When a bilayer of SnSSe (S-Sn-Se from the bottom) on SnSSe (Se-Sn-S from the bottom) in AcB AcB stacking (sites lettered from the bottom, anions in capitals) is calculated with HSE06-D3(BJ) on r2SCAN+rVV10 geometries (remark: not checked against measurements; sensitive to the layer spacing, which this method didn't relax), the total energy minus that of the AcB CbA stacking is -22.43 meV per unit cell.
When a bilayer of HfSSe (S-Hf-Se from the bottom) on HfSSe (Se-Hf-S from the bottom) in AcB BaC stacking (sites lettered from the bottom, anions in capitals) is calculated with r2SCAN+rVV10 (remark: not checked against measurements), the total energy minus that of the AcB CbA stacking is 54.32 meV per unit cell and the vertical separation between the closest atomic planes of neighboring layers is 3.604 Å.
When a bilayer of PtSSe (S-Pt-Se from the bottom) on PtSSe (Se-Pt-S from the bottom) midway between AcB CbA and AcB AcB stacking (sites labeled bottom to top, uppercase for anions and lowercase for cations) is calculated with DFT (LDA) (remark: not checked against measurements), the total energy minus that of the AcB CbA stacking is -9.44 meV per unit cell and the vertical separation between the closest atomic planes of neighboring layers is 2.734 Å.